{"compound": "gas-phase dissociative ionization e⁻ + Pt(CO)3(py) → Pt(CO)2(py)⁺ + CO + 2 e⁻", "system": "py: pyridine", "method": "B2GP-PLYP-D3(BJ)//ωB97X-D3(BJ)", "remark": "not checked against measurements", "thermodynamic threshold (T = 0 K) [eV]": 7.89}
{"compound": "Si₂CN₄", "space_group": "Aea2, #41", "system": "substitutional lithium impurity at the silicon site", "method": "HSE06", "remark": "this charge state isn't settled", "nearest-neighbour Li–N distance, charge state +3 [angstrom]": 1.85, "magnitude of the Li displacement from its lattice site for defect charge +3 [angstrom]": 2.79, "nearest-neighbour Li–N distance, charge state -1 [angstrom]": 1.84, "magnitude of the Li displacement from its lattice site for defect charge -1 [angstrom]": 0.22, "nearest-neighbour Li–N distance, charge state -3 [angstrom]": 1.96, "magnitude of the Li displacement from its lattice site for defect charge -3 [angstrom]": 0.23}
{"compound": "extra Ga atom in densified amorphous SiO₂", "system": "Fermi level in the centre of the gap", "method": "DD-PBE0 on r2SCAN geometries", "remark": "not checked against measurements; the glass is a bond-switching model", "q of the most stable charge state [e]": 1}
{"compound": "otherwise H-terminated C(111) diamond surface", "system": "reaction NH2* → NH* + H* (decomposition of an adsorbed fragment; the group's H moves to a surface C atom that is two bonds from its site) at two neighbouring top atoms (C-NH2 and bare C), simulation cell of area 0.88 nm²", "method": "HSE06-D3(BJ)//r2SCAN+rVV10", "remark": "r2SCAN+rVV10 missed its lab check on barriers", "reaction barrier [eV]": 1.45, "ΔE‡_rev [eV]": 1.40}
{"compound": "hydroxylated β-Ga₂O₃(010) (5.8 terminal OH/nm², 5.8 bridging OH/nm²)", "system": "surface O atom (bonded to 2 Ga, and to Mg of the adsorbate; 1.8 Å below the adsorbate-free surface's top heavy atom) beside the adsorbed product of the step O-H* + MgCp2 → O-Mg(C5H5)* + CpH, coverage 0.73 × 10¹⁴ cm⁻²", "method": "PBEsol ΔSCF on r2SCAN+rVV10 geometries", "remark": "its lab check passed, but had no case like this; the product may have lower forms", "O 1s binding energy (referenced to the vacuum level of the adsorbate-free surface, calibrated to one measured line) [eV]": 535.23, "XPS chemical shift of O 1s from the substrate component [eV]": -0.54}
{"compound": "polar Pca2_1 Hf₀.₅Zr₀.₅O₂(001) slab between the O faces of two RuO₂(100) electrodes shorted together", "system": "8 cation planes thick, ordered alloy, rutile RuO2 strained to fit the film, abrupt single-domain model, polarization counted from cubic fluorite, with 1/2 O added and 1/2 H added for each outermost cation at its top interface, polarized toward the top interface", "method": "TASK on r2SCAN+rVV10 geometries", "remark": "the same calculation in HSE06 missed its lab check; sensitive to spin", "electron barrier Φe at the interface with negative bound polarization charge [eV]": 4.32, "φBn at the interface where P points from the film into the electrode [eV]": 4.47, "φBp at the interface where P points from the electrode into the film [eV]": 1.07, "hole Schottky barrier height with polarization pointing toward the interface [eV]": 0.92}
{"compound": "GaP", "system": "substitutional sulfur impurity at the phosphorus site paired with a substitutional nitrogen impurity at the phosphorus site, charge +1, atom: N with 4 Ga at 2.02 to 2.08 Å, part of the defect", "method": "r2SCAN ΔSCF", "remark": "such values missed their lab check; one k-point can split like atoms by about 0.3 eV", "N 1s binding energy minus that of nitrogen substituting for phosphorus in charge state 0 [eV]": 0.35, "initial-state N 1s binding-energy shift with respect to the N_P defect with charge 0 [eV]": 0.35, "final-state component of the N 1s CLS (vs. N_P with q = 0) [eV]": 0.00}
{"compound": "gaseous Ti(OH)3Br", "method": "ωB97X-D3(BJ)", "electric dipole magnitude [D]": 3.62}
{"compound": "Ni₂Si", "space_group": "Pnma, #62", "system": "argon trapped by the silicon vacancy, Ar coordination: 10 Ni + 2 Si", "method": "PBEsol on rescaled r2SCAN geometries", "remark": "not checked against measurements; the whole cell distorts with the interstitial, so it may depend much on the cell's size; the small cell strains the interstitial, raising its energy", "vacancy trapping energy of interstitial argon neglecting zero-point energy (positive when trapping is favorable) [eV]": 5.08, "zero-point-corrected vacancy binding energy E_bind of interstitial Ar (ZPE from r2SCAN, positive when binding is favorable) [eV]": 5.09}
{"compound": "β-Si₃N₄", "space_group": "P6₃/m, #176", "system": "interstitial oxygen paired with a substitutional oxygen impurity at the nitrogen site, at the N site with 3 Si neighbors (average distance 1.74 Å), spin moment 1 μB in the -2 charge state and 0 μB in the -3 charge state", "method": "DD-r2SCAN", "remark": "one charge is never the lowest (negative U); such values missed their lab check", "relaxation energy in charge state -2, from the equilibrium geometry of charge state -3 [eV]": 1.99, "relaxation energy in charge state -3, from the equilibrium geometry of charge state -2 [eV]": 1.90}
{"compound": "Ir(hfac)(CO)₂* → Ir(CF₃C(O)CC(CF₃)O)(CO)₂* + H* on Ir(111) at 7.4 Si per nm² precoverage", "system": "1.61 nm² cell, hfac: hexafluoroacetylacetonate", "method": "harmonic transition-state theory on rev-vdW-DF2", "remark": "this method missed its lab check on clean surfaces' barriers; the surface itself rearranges; may be too fast, as any rise to the separated fragments isn't counted", "log10 of the forward rate coefficient in s⁻¹ at 200 °C": -5.3, "log10 of the forward rate coefficient in s⁻¹ at 300 °C": -1.9, "log10 of the forward rate coefficient in s⁻¹ at 400 °C": 0.5, "log10 γ at 300 °C, γ = reaction probability per gas-surface collision": 0.0}
{"compound": "BH₃ adsorbate on the Mo(110) slab with a pre-existing adlayer of 2.3 Cp rings/nm²", "system": "A = 1.75 nm²", "method": "optB88-vdW//rev-vdW-DF2", "remark": "the same calculation in rev-vdW-DF2 missed its lab check on clean surfaces", "adsorption energy E_ads (negative = bound) [eV]": -3.03}